Relaxed structures from a DFT study of interstitial H near the interface of SiO2 on 4H-SiC(11-20)

They can include metastable forms and reference structures, such as a clean host or a free molecule. Learned potentials proposed many of the starting structures, and made any amorphous part.

A periodic cell (C80H5O57Si106, charge +1), relaxed in r2SCAN:
248
Lattice="10.6618 0 0 0 10.0772 0 0.455 0.5969 26.1351" pbc="T T T"
C 8.11 2.118 0.516
Si 2.81 0.162 0.612
C 2.83 2.083 0.581
C 6.425 9.524 0.607
Si 8.125 0.217 0.703
Si 4.578 5.193 0.71
C 4.559 7.083 0.656
C 10.057 7.226 0.735
Si 6.349 7.629 0.652
C 1.093 9.519 0.749
Si 1.027 2.639 0.76
Si 6.337 2.729 0.759
C 0.939 4.535 0.771
C 6.343 4.601 0.807
Si 9.928 5.358 0.773
Si 1.181 7.675 0.877
Si 9.027 2.735 2.125
Si 0.131 0.178 2.213
Si 5.454 0.155 2.151
Si 3.705 2.674 2.175
C 3.691 4.557 2.234
C 7.276 7.113 2.215
Si 3.726 7.718 2.24
Si 9.052 7.777 2.222
C 3.681 9.622 2.19
C 9.02 9.664 2.223
C 5.469 2.043 2.252
C 0.126 2.061 2.257
C 9.034 4.625 2.261
Si 1.918 5.168 2.277
Si 7.256 5.229 2.296
C 1.989 7.038 2.364
Si 2.807 0.172 3.737
Si 8.133 0.2 3.748
C 2.801 2.064 3.737
C 8.141 2.093 3.716
C 6.363 9.62 3.72
Si 1.019 2.685 3.784
Si 6.358 2.687 3.773
C 1.023 4.566 3.813
C 6.356 4.577 3.808
Si 4.585 5.203 3.771
Si 9.917 5.217 3.795
C 4.618 7.103 3.77
C 9.921 7.12 3.778
Si 1.041 7.725 3.807
Si 6.386 7.737 3.753
C 1.034 9.614 3.758
Si 0.138 0.174 5.294
Si 5.471 0.171 5.275
C 0.135 2.064 5.322
C 5.471 2.064 5.313
Si 3.693 2.687 5.283
Si 9.023 2.698 5.282
C 3.695 4.577 5.314
C 9.026 4.585 5.327
Si 1.921 5.205 5.327
Si 7.249 5.212 5.326
C 1.93 7.102 5.337
C 7.26 7.108 5.306
Si 3.708 7.729 5.296
Si 9.028 7.739 5.303
C 3.695 9.617 5.289
C 9.02 9.63 5.296
Si 2.807 0.173 6.826
Si 8.133 0.178 6.831
C 2.803 2.066 6.833
C 8.134 2.071 6.836
Si 6.356 2.689 6.848
Si 4.588 5.207 6.845
C 4.594 7.103 6.838
Si 1.03 7.734 6.836
Si 6.367 7.732 6.833
C 1.026 9.621 6.846
C 6.358 9.619 6.83
Si 1.026 2.69 6.853
C 1.03 4.579 6.871
C 6.362 4.579 6.865
Si 9.916 5.212 6.853
C 9.918 7.11 6.852
C 5.468 2.066 8.395
C 10.795 2.073 8.406
Si 3.691 2.686 8.37
Si 9.017 2.693 8.381
C 3.699 4.576 8.392
C 9.03 4.583 8.394
Si 1.925 5.198 8.398
Si 7.251 5.208 8.393
C 1.938 7.101 8.374
C 7.249 7.105 8.385
Si 3.714 7.732 8.36
Si 9.019 7.736 8.374
C 3.692 9.616 8.376
C 9.018 9.623 8.382
Si 5.471 10.249 8.371
Si 10.789 10.264 8.372
Si 1.02 7.796 9.795
C 2.798 2.06 9.909
C 8.128 2.068 9.929
Si 6.351 2.686 9.939
C 6.368 4.577 9.94
Si 4.593 5.196 9.926
Si 9.922 5.202 9.921
C 4.577 7.096 9.909
C 9.938 7.114 9.921
Si 6.37 7.73 9.918
C 1.022 9.64 9.931
C 6.349 9.617 9.923
Si 2.806 10.252 9.91
Si 8.127 10.251 9.92
Si 1.02 2.682 9.952
C 1.043 4.576 9.953
Si 3.682 2.663 11.445
H 0.804 6.947 11.369
Si 3.723 7.732 11.428
C 5.454 2.059 11.49
C 10.783 2.077 11.523
Si 9.009 2.69 11.471
C 3.721 4.547 11.473
C 9.045 4.584 11.465
Si 1.962 5.123 11.501
Si 7.262 5.205 11.472
C 1.897 7.059 11.502
C 7.283 7.104 11.45
Si 9.048 7.747 11.47
C 3.669 9.599 11.464
C 9.011 9.625 11.464
Si 5.452 10.248 11.463
Si 10.783 10.258 11.489
C 2.745 2.033 12.93
C 4.624 7.034 12.906
C 8.091 2.048 13.005
C 6.384 4.571 13.029
Si 4.604 5.15 13.025
Si 9.954 5.222 12.991
C 9.968 7.116 13.021
Si 6.381 7.739 12.963
C 1.004 9.625 13.034
C 6.306 9.627 12.999
Si 2.773 10.236 13.014
Si 8.086 10.229 13.002
Si 1.023 2.712 13.086
Si 6.337 2.685 13.052
C 1.091 4.612 13.072
Si 1.072 7.775 13.144
Si 3.864 7.682 14.429
Si 3.576 2.59 14.461
Si 8.975 2.73 14.461
C 9.041 4.609 14.493
Si 7.289 5.295 14.512
C 7.256 7.155 14.508
C 3.726 9.521 14.505
C 8.989 9.556 14.485
Si 10.695 10.224 14.548
C 5.364 2.037 14.582
C 10.722 2.037 14.61
C 3.733 4.494 14.61
Si 2.002 5.313 14.636
C 2.087 7.201 14.588
Si 9.012 7.701 14.551
Si 5.457 10.22 14.602
H 8.492 9.932 15.388
H 2.869 2.074 15.648
O 0.958 5.048 15.848
O 4.768 7.253 15.75
O 3.071 9.482 15.835
O 5.472 2.686 15.897
O 6.443 4.998 15.874
Si 10.012 5.308 15.942
O 9.7 6.92 15.864
O 0.568 9.464 15.888
O 6.208 9.459 15.851
O 8.446 2.335 15.976
O 0.333 2.431 16.015
Si 4.995 4.279 16.021
Si 6.304 7.812 15.999
Si 1.797 8.415 16.018
Si 9.673 2.796 16.97
O 9.589 4.418 17.237
O 4.355 4.618 17.445
O 6.959 7.47 17.439
O 1.656 7.595 17.382
O 9.67 2.047 18.36
Si 7.179 8.109 18.935
Si 4.553 4.275 19.011
Si 1.736 7.786 18.989
O 8.621 8.862 18.976
O 5.866 9.039 19.142
O 3.316 8.03 19.227
O 3.986 2.811 19.291
O 6.124 4.307 19.36
O 0.64 8.919 19.371
O 3.734 10.427 19.621
Si 9.312 2.098 19.938
O 3.756 5.324 19.914
O 1.402 6.465 19.867
Si 4.421 9.015 19.865
Si 9.839 9.197 20.018
O 7.76 2.433 20.169
O 7.21 7.069 20.162
Si 3.301 1.733 20.251
O 1.707 1.968 20.251
O 9.687 0.647 20.489
O 10.172 3.197 20.742
Si 6.876 3.684 20.657
Si 2.473 5.691 20.822
Si 0.997 2.959 21.315
O 7.75 4.847 21.337
O 1.762 4.377 21.411
O 9.726 8.374 21.392
O 4.614 8.633 21.42
Si 7.186 6.331 21.604
O 3.714 1.773 21.809
O 5.795 3.244 21.751
O 3.026 6.603 22.045
O 5.666 6.337 22.171
Si 4.425 7.354 22.393
Si 5.001 2.199 22.669
O 1.016 2.28 22.794
O 8.118 6.981 22.754
Si 8.993 8.336 22.824
O 5.909 0.916 22.977
O 7.999 9.566 23.131
Si 7.199 0.656 23.913
O 8.085 2.02 23.922
O 4.435 7.888 23.914
O 4.544 2.89 24.044
O 10.05 3.771 24.046
O 10.144 8.27 23.967
Si 0.864 3.124 24.163
O 2.229 4.014 24.34
O 7.597 4.558 24.43
Si 8.65 3.3 24.735
Si 3.646 3.666 25.117
Si 3.974 8.352 25.375
Si 10.312 8.98 25.399
O 6.483 10.471 25.375
O 4.323 5.096 25.528
Si 7.775 5.796 25.493
O 7.457 7.42 25.461
O 0.981 9.953 25.522
O 3.882 9.992 25.478
O 9.161 10.115 25.522
O 0.763 2.448 25.638
H 6.019 2.88 25.735
O 9.384 5.653 25.674
O 2.485 7.743 25.7
H 1.921 5.528 26.036

A periodic cell (C80H5O57Si106, charge +1), relaxed in r2SCAN:
248
Lattice="10.6618 0 0 0 10.0772 0 0.455 0.5969 26.1351" pbc="T T T"
C 8.1 2.119 0.52
Si 2.8 0.163 0.617
C 2.82 2.084 0.586
C 6.415 9.524 0.611
Si 8.115 0.217 0.708
Si 4.567 5.194 0.714
C 4.548 7.083 0.659
C 10.046 7.227 0.74
Si 6.339 7.629 0.658
Si 1.016 2.64 0.767
Si 6.326 2.729 0.764
C 0.929 4.536 0.776
C 6.333 4.601 0.812
Si 9.917 5.358 0.779
C 1.082 9.52 0.754
Si 1.17 7.675 0.884
Si 9.017 2.735 2.13
Si 0.121 0.178 2.219
Si 5.444 0.156 2.156
Si 3.694 2.675 2.181
C 3.68 4.558 2.239
C 7.265 7.113 2.221
Si 3.714 7.719 2.246
Si 9.041 7.777 2.228
C 3.67 9.622 2.195
C 9.009 9.664 2.227
C 5.458 2.044 2.257
C 0.115 2.062 2.262
C 9.023 4.626 2.266
Si 1.907 5.169 2.283
Si 7.244 5.229 2.302
C 1.978 7.039 2.371
Si 2.796 0.173 3.742
C 2.79 2.066 3.741
C 8.129 2.094 3.72
C 6.352 9.622 3.725
Si 8.123 0.201 3.753
Si 1.008 2.686 3.79
Si 6.347 2.688 3.778
C 1.012 4.568 3.818
C 6.344 4.578 3.813
Si 4.573 5.205 3.777
Si 9.905 5.219 3.801
C 4.606 7.105 3.776
C 9.909 7.121 3.784
Si 1.03 7.726 3.818
Si 6.374 7.738 3.76
C 1.023 9.615 3.764
Si 0.129 0.174 5.303
Si 5.46 0.173 5.279
C 0.124 2.065 5.327
C 5.46 2.066 5.318
Si 3.681 2.689 5.288
Si 9.013 2.699 5.287
C 3.683 4.579 5.32
C 9.014 4.586 5.332
Si 1.908 5.209 5.334
Si 7.238 5.214 5.331
C 1.916 7.105 5.348
C 7.248 7.111 5.313
Si 3.694 7.73 5.303
Si 9.018 7.74 5.312
C 3.684 9.618 5.293
C 9.009 9.631 5.301
Si 2.794 0.173 6.83
Si 8.123 0.18 6.836
C 2.792 2.068 6.838
C 8.122 2.073 6.841
C 4.58 7.105 6.845
Si 6.353 7.734 6.839
C 6.347 9.622 6.835
Si 1.013 2.692 6.859
Si 6.345 2.693 6.851
C 1.018 4.58 6.875
C 6.348 4.582 6.871
Si 4.574 5.211 6.851
Si 9.904 5.215 6.858
C 9.907 7.112 6.858
Si 1.022 7.734 6.862
C 1.016 9.622 6.851
C 5.456 2.071 8.401
C 10.784 2.071 8.41
Si 3.677 2.69 8.373
Si 9.008 2.696 8.382
C 3.683 4.579 8.399
C 9.015 4.584 8.398
Si 1.907 5.212 8.402
Si 7.24 5.214 8.395
C 1.912 7.108 8.402
C 7.242 7.11 8.39
Si 3.688 7.73 8.366
Si 9.017 7.737 8.384
C 3.682 9.618 8.379
C 9.009 9.625 8.385
Si 5.458 10.254 8.372
Si 10.786 10.256 8.385
C 2.782 2.064 9.91
C 8.117 2.073 9.934
Si 6.342 2.692 9.94
C 6.355 4.585 9.947
Si 4.575 5.201 9.928
Si 9.908 5.213 9.923
C 4.582 7.104 9.911
C 9.91 7.109 9.927
Si 1.016 7.736 9.921
Si 6.363 7.744 9.911
C 1.008 9.626 9.934
C 6.344 9.626 9.925
Si 2.783 10.253 9.905
Si 8.124 10.255 9.919
Si 1.006 2.693 9.95
C 1.021 4.581 9.95
Si 3.659 2.668 11.443
Si 3.642 7.752 11.382
C 5.441 2.071 11.495
C 10.772 2.083 11.523
Si 9.003 2.696 11.468
C 3.682 4.558 11.48
C 9.032 4.585 11.47
Si 1.912 5.207 11.482
Si 7.26 5.199 11.473
C 1.907 7.105 11.458
C 7.271 7.118 11.469
Si 9.06 7.742 11.466
C 3.673 9.617 11.456
C 9.008 9.628 11.465
Si 5.444 10.261 11.453
Si 10.785 10.262 11.476
H 5.374 6.593 12.152
C 2.735 2.03 12.936
C 4.647 7.018 12.852
C 8.086 2.061 13.009
C 6.357 4.574 13.04
Si 9.945 5.232 12.987
C 9.955 7.117 13.02
Si 1.073 7.744 13.015
Si 6.488 7.829 13.009
C 1.001 9.618 13.018
C 6.317 9.665 13.005
Si 2.762 10.231 12.992
Si 8.11 10.25 13
Si 1.013 2.722 13.075
Si 6.329 2.681 13.055
C 1.075 4.619 13.062
Si 4.545 5.044 13.061
Si 3.88 7.662 14.426
Si 3.557 2.561 14.476
Si 8.975 2.736 14.463
C 9.03 4.617 14.496
Si 7.282 5.296 14.517
C 2.105 7.184 14.518
C 7.275 7.164 14.53
C 3.748 9.501 14.462
C 8.998 9.564 14.488
Si 10.711 10.221 14.526
C 5.355 2.036 14.594
C 10.72 2.039 14.605
C 3.703 4.468 14.64
Si 1.976 5.309 14.615
Si 9.043 7.709 14.554
Si 5.461 10.227 14.607
H 8.511 9.947 15.393
H 2.863 2.036 15.666
O 4.79 7.225 15.721
O 0.95 5.06 15.844
O 3.108 9.416 15.8
O 5.472 2.683 15.906
O 6.428 5.005 15.875
Si 10.005 5.312 15.944
O 9.708 6.928 15.876
O 0.599 9.456 15.861
O 6.197 9.455 15.858
O 8.442 2.339 15.976
O 0.33 2.433 16.013
Si 4.989 4.271 16.038
Si 6.313 7.813 16.011
Si 1.803 8.38 15.971
Si 9.671 2.797 16.971
O 9.586 4.42 17.238
O 1.67 7.575 17.346
O 4.353 4.617 17.459
O 6.949 7.462 17.452
O 9.662 2.049 18.36
Si 7.171 8.106 18.949
Si 4.557 4.266 19.024
Si 1.739 7.769 18.956
O 8.615 8.852 18.979
O 5.861 9.041 19.144
O 3.318 8.025 19.201
O 3.981 2.804 19.294
O 0.633 8.892 19.343
O 6.13 4.29 19.362
O 3.72 10.42 19.617
O 1.413 6.448 19.838
Si 9.312 2.09 19.94
O 3.769 5.319 19.93
Si 4.411 9.01 19.859
Si 9.844 9.184 20.012
O 7.761 2.421 20.183
O 7.196 7.063 20.169
Si 3.295 1.726 20.255
O 1.702 1.965 20.255
O 9.7 0.637 20.476
O 10.169 3.191 20.745
Si 6.875 3.673 20.667
Si 2.471 5.688 20.817
Si 0.993 2.957 21.319
O 7.741 4.844 21.346
O 1.757 4.376 21.407
O 9.731 8.369 21.391
O 4.6 8.627 21.413
Si 7.176 6.327 21.615
O 3.711 1.762 21.811
O 5.787 3.238 21.754
O 3.012 6.606 22.04
O 5.655 6.338 22.182
Si 4.411 7.354 22.397
Si 4.994 2.192 22.676
O 1.012 2.281 22.799
O 8.113 6.985 22.754
Si 8.992 8.338 22.824
O 5.904 0.912 22.981
O 7.999 9.57 23.125
Si 7.196 0.654 23.918
O 8.076 2.022 23.925
O 4.417 7.893 23.915
O 4.532 2.888 24.046
O 10.04 3.77 24.046
O 10.139 8.272 23.97
Si 0.855 3.126 24.168
O 2.221 4.016 24.342
O 7.588 4.559 24.434
Si 8.641 3.302 24.74
Si 3.636 3.666 25.122
Si 3.962 8.354 25.381
Si 10.303 8.981 25.404
O 6.475 10.467 25.377
O 4.315 5.095 25.53
Si 7.765 5.796 25.5
O 7.447 7.421 25.465
O 0.969 9.956 25.527
O 3.871 9.993 25.482
O 9.149 10.115 25.524
O 0.753 2.451 25.642
H 6.009 2.88 25.74
O 9.375 5.652 25.678
O 2.473 7.745 25.705
H 1.911 5.53 26.041

A periodic cell (C80H5O57Si106, charge +1), relaxed in r2SCAN:
248
Lattice="10.6618 0 0 0 10.0772 0 0.455 0.5969 26.1351" pbc="T T T"
C 8.109 2.104 0.503
Si 2.811 0.147 0.603
C 2.831 2.069 0.567
C 4.559 7.068 0.648
Si 6.349 7.614 0.643
C 6.425 9.51 0.596
Si 8.125 0.203 0.693
Si 1.026 2.624 0.748
Si 6.336 2.714 0.748
Si 4.577 5.18 0.702
C 10.056 7.212 0.724
C 1.094 9.504 0.739
C 0.938 4.52 0.756
C 6.342 4.586 0.796
Si 9.926 5.343 0.762
Si 1.182 7.66 0.869
Si 5.453 0.14 2.142
Si 9.026 2.719 2.114
Si 0.131 0.162 2.204
C 0.124 2.045 2.242
C 5.467 2.028 2.239
Si 3.703 2.658 2.165
C 3.689 4.542 2.223
C 9.031 4.61 2.247
C 7.275 7.097 2.205
Si 3.724 7.703 2.234
Si 9.052 7.761 2.214
C 3.68 9.607 2.18
C 9.019 9.648 2.211
Si 1.916 5.152 2.264
Si 7.254 5.213 2.286
C 1.988 7.022 2.355
Si 2.805 0.156 3.729
Si 8.132 0.184 3.737
C 2.798 2.048 3.724
C 8.138 2.077 3.701
Si 6.383 7.721 3.745
C 1.032 9.598 3.748
C 6.361 9.605 3.708
Si 1.016 2.669 3.771
Si 6.355 2.671 3.762
C 1.02 4.55 3.796
C 6.353 4.561 3.795
Si 4.582 5.188 3.762
Si 9.914 5.202 3.782
C 4.616 7.088 3.762
C 9.919 7.103 3.767
Si 1.04 7.708 3.804
Si 0.137 0.155 5.287
Si 5.468 0.155 5.265
C 0.131 2.045 5.305
C 5.467 2.048 5.299
Si 3.688 2.671 5.273
Si 9.02 2.68 5.268
C 3.69 4.561 5.303
C 9.02 4.567 5.311
Si 1.916 5.19 5.311
Si 7.245 5.196 5.314
C 1.926 7.086 5.334
C 7.256 7.092 5.296
Si 3.703 7.712 5.291
Si 9.027 7.722 5.296
C 3.693 9.601 5.279
C 9.017 9.612 5.284
Si 8.131 0.159 6.819
C 2.798 2.049 6.822
C 8.128 2.053 6.82
Si 1.02 2.671 6.836
Si 6.351 2.674 6.834
C 1.023 4.56 6.844
Si 4.581 5.193 6.836
Si 9.911 5.196 6.835
C 4.588 7.088 6.833
C 9.917 7.092 6.84
Si 6.362 7.715 6.825
C 1.025 9.601 6.836
C 6.355 9.603 6.819
Si 2.802 10.232 6.818
C 6.354 4.563 6.851
Si 1.032 7.714 6.851
C 10.789 2.047 8.383
C 5.459 2.05 8.381
Si 3.683 2.672 8.36
Si 9.013 2.673 8.361
C 3.688 4.561 8.383
C 9.018 4.562 8.371
Si 1.914 5.19 8.365
Si 7.243 5.196 8.376
C 1.923 7.086 8.391
C 7.252 7.091 8.371
Si 3.698 7.712 8.361
Si 9.027 7.715 8.368
C 3.688 9.601 8.368
C 9.017 9.603 8.368
Si 5.464 10.233 8.359
Si 10.794 10.23 8.37
C 2.79 2.048 9.903
C 8.115 2.048 9.907
Si 1.012 2.666 9.917
Si 6.341 2.675 9.919
C 1.023 4.557 9.898
C 6.349 4.564 9.922
Si 4.581 5.195 9.915
Si 9.908 5.193 9.892
C 4.592 7.088 9.898
C 9.926 7.087 9.911
Si 1.036 7.711 9.919
Si 6.369 7.718 9.899
C 1.021 9.598 9.92
C 6.348 9.606 9.91
Si 2.797 10.231 9.903
Si 8.126 10.23 9.899
Si 3.671 2.674 11.433
Si 8.992 2.667 11.438
C 9.002 4.558 11.422
Si 1.929 5.193 11.401
Si 7.238 5.197 11.444
C 7.284 7.092 11.437
Si 3.711 7.711 11.421
Si 9.056 7.719 11.442
C 9.01 9.601 11.447
Si 5.452 10.246 11.444
C 10.759 2.028 11.472
C 5.445 2.062 11.478
C 3.696 4.559 11.48
C 1.938 7.083 11.472
C 3.684 9.6 11.454
Si 10.785 10.216 11.454
C 0.948 4.504 12.829
C 2.739 2.045 12.934
Si 9.889 5.213 12.92
C 4.658 7.055 12.909
Si 6.405 7.74 12.948
C 8.081 2.041 12.988
Si 0.988 2.643 13.001
Si 6.329 2.69 13.028
C 6.377 4.575 13.032
Si 4.6 5.185 13.017
C 9.965 7.09 13.001
Si 1.082 7.713 13.021
C 1.016 9.595 13.02
C 6.32 9.628 12.983
Si 2.78 10.235 12.985
Si 8.098 10.218 12.978
H 1.461 4.831 13.732
Si 8.975 2.719 14.433
Si 3.918 7.747 14.403
Si 3.552 2.602 14.478
C 9.062 4.603 14.473
Si 7.308 5.304 14.503
C 7.278 7.161 14.505
Si 9.039 7.694 14.522
C 9.005 9.546 14.465
C 3.747 9.57 14.485
Si 10.704 10.215 14.512
C 10.715 2.029 14.562
C 5.353 2.058 14.569
C 2.136 7.272 14.621
Si 5.481 10.241 14.571
C 3.778 4.529 14.681
Si 2.314 5.557 15.152
H 8.511 9.92 15.371
H 2.867 2.112 15.685
O 4.786 7.3 15.75
O 9.748 6.918 15.841
O 6.23 9.49 15.829
O 3.104 9.575 15.821
O 5.54 2.671 15.891
O 6.503 5.006 15.897
O 1.016 5.061 15.918
Si 10.025 5.309 15.92
O 0.58 9.523 15.895
O 8.459 2.328 15.956
O 0.347 2.461 15.957
Si 6.336 7.845 15.986
Si 1.835 8.521 16.02
Si 5.088 4.249 16.051
Si 9.693 2.788 16.936
O 9.612 4.414 17.21
O 4.386 4.614 17.444
O 6.982 7.5 17.429
O 1.723 7.649 17.363
O 9.704 2.045 18.329
Si 7.203 8.124 18.931
Si 4.58 4.265 19.018
Si 1.774 7.804 18.983
O 8.649 8.869 18.971
O 5.895 9.059 19.148
O 3.356 8.021 19.236
O 4.021 2.796 19.273
O 6.15 4.309 19.353
O 0.67 8.927 19.362
O 3.733 10.419 19.616
O 1.427 6.464 19.827
Si 9.34 2.103 19.908
O 3.766 5.311 19.904
Si 4.45 9.023 19.871
Si 9.867 9.205 20.012
O 7.787 2.435 20.135
O 7.228 7.067 20.142
Si 3.318 1.733 20.242
O 1.729 1.991 20.229
O 9.72 0.658 20.47
Si 6.904 3.677 20.648
O 10.192 3.211 20.708
Si 2.485 5.698 20.807
Si 1.009 2.971 21.299
O 7.77 4.846 21.325
O 1.766 4.393 21.402
O 9.751 8.382 21.384
O 4.642 8.645 21.425
Si 7.201 6.33 21.588
O 5.82 3.229 21.733
O 3.729 1.777 21.797
O 3.039 6.62 22.018
O 5.677 6.335 22.147
Si 4.442 7.357 22.387
Si 5.017 2.195 22.662
O 8.132 6.982 22.732
O 1.02 2.282 22.771
Si 9.008 8.336 22.814
O 5.916 0.907 22.966
O 8.008 9.564 23.11
Si 7.208 0.646 23.906
O 8.089 2.013 23.907
O 4.444 7.873 23.91
O 4.555 2.894 24.027
O 10.051 3.761 24.029
O 10.153 8.262 23.957
Si 0.866 3.116 24.149
O 2.235 4.001 24.321
O 7.598 4.548 24.415
Si 8.653 3.292 24.726
Si 3.648 3.655 25.108
O 7.455 7.407 25.448
Si 3.975 8.339 25.372
Si 10.314 8.968 25.394
O 6.486 10.457 25.362
O 4.322 5.087 25.516
Si 7.774 5.782 25.485
O 0.98 9.943 25.513
O 3.884 9.978 25.466
O 9.158 10.102 25.508
O 0.766 2.436 25.619
H 6.02 2.867 25.723
O 9.383 5.639 25.661
O 2.485 7.731 25.689
H 1.919 5.514 26.02

A periodic cell (C80H5O57Si106, net moment 1 μB), relaxed in r2SCAN:
248
Lattice="10.6618 0 0 0 10.0772 0 0.455 0.5969 26.1351" pbc="T T T"
C 8.114 2.113 0.509
Si 2.815 0.156 0.609
C 2.835 2.078 0.574
C 4.563 7.077 0.649
Si 6.354 7.623 0.649
C 6.43 9.518 0.603
Si 8.13 0.211 0.7
Si 4.582 5.188 0.706
C 10.061 7.221 0.728
C 1.097 9.514 0.744
Si 1.031 2.634 0.759
Si 6.341 2.724 0.754
C 0.944 4.53 0.765
C 6.348 4.596 0.8
Si 9.931 5.352 0.769
Si 1.185 7.669 0.876
Si 5.459 0.15 2.149
Si 9.031 2.729 2.123
Si 0.137 0.172 2.212
C 5.473 2.038 2.244
Si 3.708 2.668 2.173
C 3.695 4.552 2.226
C 7.281 7.107 2.208
Si 3.73 7.712 2.239
Si 9.057 7.771 2.22
C 3.685 9.616 2.183
C 9.025 9.658 2.216
C 0.13 2.056 2.251
C 9.038 4.62 2.253
Si 1.922 5.162 2.275
Si 7.259 5.223 2.293
C 1.993 7.033 2.36
Si 2.812 0.167 3.736
Si 8.138 0.195 3.745
C 2.805 2.059 3.728
C 8.144 2.088 3.707
C 6.367 9.616 3.711
Si 1.023 2.68 3.784
Si 6.362 2.682 3.769
C 1.027 4.562 3.806
C 6.359 4.572 3.798
Si 4.588 5.199 3.768
Si 9.92 5.213 3.791
C 4.622 7.099 3.763
C 9.925 7.115 3.771
Si 1.046 7.719 3.812
Si 6.389 7.732 3.751
C 1.038 9.609 3.753
Si 0.144 0.168 5.298
Si 5.475 0.167 5.272
C 0.139 2.059 5.316
C 5.475 2.06 5.302
Si 3.696 2.682 5.281
Si 9.027 2.693 5.28
C 3.697 4.572 5.304
C 9.029 4.58 5.316
Si 1.923 5.202 5.328
Si 7.252 5.208 5.321
C 1.932 7.098 5.337
C 7.263 7.104 5.296
Si 3.71 7.723 5.297
Si 9.033 7.734 5.304
C 3.699 9.612 5.28
C 9.024 9.625 5.287
Si 2.809 0.166 6.826
Si 8.139 0.173 6.828
C 2.806 2.06 6.823
C 8.139 2.068 6.826
Si 6.36 2.687 6.843
Si 4.588 5.203 6.842
Si 9.919 5.21 6.847
C 4.594 7.099 6.832
C 9.923 7.106 6.842
Si 6.369 7.727 6.831
C 1.031 9.615 6.841
C 6.362 9.616 6.819
Si 1.029 2.685 6.854
C 1.032 4.574 6.861
C 6.364 4.576 6.852
Si 1.037 7.727 6.859
C 5.471 2.063 8.381
C 10.803 2.065 8.401
Si 3.692 2.683 8.366
Si 9.027 2.693 8.375
C 3.693 4.571 8.376
C 9.035 4.582 8.377
Si 1.923 5.205 8.396
Si 7.256 5.208 8.384
C 1.925 7.102 8.392
C 7.258 7.104 8.368
Si 3.702 7.722 8.366
Si 9.033 7.729 8.376
C 3.694 9.611 8.366
C 9.025 9.618 8.37
Si 5.47 10.247 8.364
Si 10.803 10.248 8.384
C 2.804 2.053 9.9
C 8.134 2.065 9.912
Si 1.03 2.688 9.949
Si 6.358 2.689 9.926
C 1.041 4.576 9.946
C 6.358 4.575 9.91
Si 4.598 5.197 9.906
Si 9.927 5.211 9.911
C 4.594 7.092 9.89
C 9.927 7.108 9.917
Si 1.04 7.726 9.929
Si 6.365 7.733 9.897
C 1.025 9.618 9.928
C 6.354 9.62 9.904
Si 2.805 10.237 9.911
Si 8.13 10.255 9.901
Si 3.695 2.668 11.43
C 8.997 4.547 11.382
C 3.733 4.551 11.445
C 7.273 7.117 11.425
Si 3.716 7.702 11.426
Si 9.037 7.775 11.434
C 3.693 9.589 11.447
C 9.014 9.645 11.443
Si 5.457 10.245 11.449
C 5.468 2.058 11.472
C 10.8 2.082 11.521
Si 9.02 2.678 11.455
Si 1.983 5.202 11.459
Si 7.231 5.215 11.46
C 1.936 7.091 11.46
Si 10.8 10.256 11.475
C 2.786 2.001 12.92
Si 9.322 5.433 12.94
C 4.659 7.026 12.902
C 8.103 2.05 12.994
Si 6.342 2.68 13.037
C 6.371 4.552 13.019
Si 4.613 5.144 13.007
C 9.923 7.164 13.001
Si 1.082 7.715 13.018
Si 6.393 7.74 12.954
C 1.013 9.601 13.012
C 6.317 9.629 12.988
Si 2.79 10.208 12.988
Si 8.093 10.235 12.986
Si 1.079 2.683 13.074
C 1.351 4.542 13.085
H 0.348 4.946 13.221
Si 8.996 2.718 14.448
Si 3.874 7.673 14.402
Si 3.606 2.579 14.452
C 9.018 4.582 14.527
Si 7.276 5.309 14.498
C 2.095 7.19 14.541
C 7.257 7.174 14.52
C 3.738 9.511 14.484
C 8.993 9.585 14.482
Si 10.716 10.211 14.517
C 5.391 2.026 14.579
C 10.751 2.033 14.592
C 3.793 4.48 14.624
Si 2.099 5.307 14.648
Si 9.007 7.739 14.556
Si 5.465 10.214 14.588
H 8.506 9.988 15.378
H 2.901 2.071 15.645
O 0.982 5.038 15.797
O 9.726 6.924 15.84
O 4.756 7.26 15.751
O 3.067 9.477 15.807
O 5.539 2.677 15.89
O 6.451 5.03 15.89
Si 10.041 5.312 15.903
O 0.569 9.447 15.867
O 6.202 9.466 15.855
O 8.486 2.32 15.974
O 0.373 2.413 16.002
Si 5.037 4.261 16.016
Si 6.291 7.818 15.992
Si 1.8 8.395 15.966
Si 9.718 2.8 16.947
O 9.642 4.422 17.215
O 4.369 4.584 17.44
O 6.943 7.48 17.443
O 1.674 7.59 17.351
O 9.708 2.064 18.351
Si 7.177 8.117 18.927
Si 4.569 4.255 19
Si 1.749 7.775 18.952
O 8.625 8.861 18.973
O 3.332 8.006 19.216
O 5.873 9.059 19.155
O 4.032 2.78 19.293
O 6.136 4.311 19.363
O 0.651 8.904 19.353
O 3.697 10.403 19.628
O 1.413 6.456 19.839
Si 9.331 2.1 19.918
O 3.756 5.29 19.909
Si 4.42 9.006 19.858
Si 9.854 9.194 20.001
Si 3.31 1.725 20.248
O 1.722 1.992 20.244
O 7.778 2.434 20.155
O 7.207 7.076 20.157
O 9.707 0.647 20.468
O 10.176 3.195 20.747
Si 6.892 3.681 20.651
Si 2.476 5.688 20.804
Si 1.002 2.967 21.314
O 7.76 4.85 21.332
O 1.753 4.391 21.419
O 9.742 8.38 21.383
O 4.616 8.63 21.415
Si 7.191 6.333 21.594
O 5.818 3.233 21.749
O 3.726 1.767 21.806
O 3.032 6.601 22.026
O 5.671 6.334 22.168
Si 4.428 7.35 22.386
Si 5.013 2.194 22.665
O 8.126 6.986 22.74
O 1.026 2.278 22.789
Si 9.004 8.338 22.813
O 5.915 0.909 22.975
O 8.009 9.569 23.119
Si 7.209 0.652 23.91
O 8.091 2.019 23.915
O 4.432 7.881 23.908
O 4.551 2.89 24.035
O 10.056 3.766 24.038
O 10.151 8.27 23.959
Si 0.871 3.121 24.159
O 2.237 4.011 24.332
O 7.605 4.556 24.422
Si 8.657 3.297 24.733
Si 3.652 3.661 25.114
Si 3.977 8.347 25.373
Si 10.317 8.975 25.396
O 6.489 10.465 25.368
O 4.329 5.091 25.52
Si 7.78 5.791 25.49
O 7.46 7.416 25.453
O 0.982 9.951 25.516
O 3.885 9.987 25.47
O 9.162 10.11 25.514
O 0.769 2.445 25.632
H 6.027 2.878 25.727
O 9.39 5.65 25.666
O 2.487 7.74 25.694
H 1.927 5.523 26.03
